Calculated properties

compound, symmetry, system, functional, remark, energy of formation [eV]
Ni₅Nb₃Sb₅, #5, "neutral Nb interstitial (Nbᵢ), 26-atom supercell, referenced to the pure elements", N12, doubtful: it includes the strain energy of another functional's geometry, 0.23
Y6Al2N, Fm-3m, "neutral H interstitial, 36-atom cell, from the pure elements", PET-OMat-S (machine-learned potential), -, -0.93
RhIr₃Si₄, #6, "neutral Ir interstitial (Irᵢ), 32-atom supercell, referenced to the pure elements", PET-OMat-S (machine-learned potential), doubtful: a label or description may not fit the structure that was computed, 2.73
InRh₃Mg₂, #65, "neutral Mg on the Rh site (Mg(Rh)) (next to 4 In and 4 Mg), 54-atom supercell, referenced to the pure elements", OFR2, doubtful: it includes the strain energy of another functional's geometry, 0.28
SnTiSSe₃, -, "neutral S vacancy (V(S)) (3-fold site) in a sheet, 36-atom supercell, referenced to the pure elements", HSE06, doubtful: it includes the strain energy of another functional's geometry, 0.82
Zn₈SSe₄Te₃, #6, "neutral Zn vacancy (V(Zn)) (site 6 of 8), 32-atom supercell, referenced to the pure elements", LDA, doubtful: it includes the strain energy of another functional's geometry, 2.87
barium thiosilicate (Ba₂SiS₄), #40, "neutral Ba vacancy (V(Ba)) (6-fold site), 28-atom supercell, referenced to the pure elements", HSE06, -, 7.26
Sn₂GeSi, #6, "neutral Sn vacancy (V(Sn)) (site 3 of 6), 24-atom supercell, referenced to the pure elements", HSE06, doubtful: it includes the strain energy of another functional's geometry, 2.07
Ge2SbS3, P-1, "neutral S vacancy (next to 1 Ge and 2 Sb), 36-atom cell, from the pure elements", r2SCAN+SOC, doubtful: it includes the strain energy of another functional's geometry, 1.34
Ba₆SSe₃Te₂, #12, "neutral Ba interstitial (Baᵢ), 36-atom supercell, referenced to the pure elements", HSE06, doubtful: it includes the strain energy of another functional's geometry, 2.80
ZnPd₆Co, #123, "neutral H interstitial (Hᵢ), 32-atom supercell, referenced to the pure elements", r²SCAN, -, -0.06
GaLaCaSi, #38, "neutral He interstitial (Heᵢ), 28-atom supercell, referenced to the pure elements", N12, doubtful: it includes the strain energy of another functional's geometry, 0.92
LaGeI, #164, "neutral Ge vacancy (V(Ge)), 24-atom supercell, referenced to the pure elements", rVV10, doubtful, 0.43
zinc oxide (ZnO), #160, "neutral H interstitial (Hᵢ), in the oxygen-rich limit, using a cell of 32 atoms", PBEsol, -, 1.06
Ti₂NbHf₂C₅, #166, "neutral Ti vacancy (V(Ti)), 40-atom supercell, referenced to the pure elements", MS-B86bl, doubtful: it includes the strain energy of another functional's geometry, 8.20
Zr₂HfO, #52, "neutral Zr interstitial (Zrᵢ), 32-atom supercell, referenced to the pure elements", r2SCAN+D3(BJ), -, 4.33
Ga₂AgSe₄, #111, "neutral Ga vacancy (V(Ga)), 28-atom supercell, referenced to the pure elements", HSE06, doubtful: it includes the strain energy of another functional's geometry, 3.76
Cd₄SSe₂Te, #160, "neutral F interstitial (Fᵢ), 48-atom supercell, referenced to the pure elements", PBEsol, -, -1.94
Cd₆SSe₂Te₃, #115, "neutral Cd on the Te site (Cd(Te)) (site 1 of 2), 24-atom supercell, referenced to the pure elements", PBEsol, doubtful, 3.00
Al₄GeSiO₁₀, #38, "neutral O vacancy (V(O)) (site 5 of 6), 48-atom supercell, referenced to the pure elements", vdW-DF-C09, doubtful: it includes the strain energy of another functional's geometry, 4.99
KScIn2Br6, R3, "neutral Br vacancy (site 1 of 2), 30-atom cell, from the pure elements", PET-OMat-S (machine-learned potential), -, 2.81
MgY3Sc3Se8, R-3m, "neutral Sc interstitial, 30-atom cell, from the pure elements", HSE06, doubtful: it includes the strain energy of another functional's geometry, 0.26
GaHfS, #129, "neutral Hf vacancy (V(Hf)), 24-atom supercell, referenced to the pure elements", LDA+SOC, doubtful: it includes the strain energy of another functional's geometry, 3.93
ZnHf₂C, #166, "neutral Zn vacancy (V(Zn)), 28-atom supercell, referenced to the pure elements", r2SCAN+SOC, doubtful: it includes the strain energy of another functional's geometry, 1.64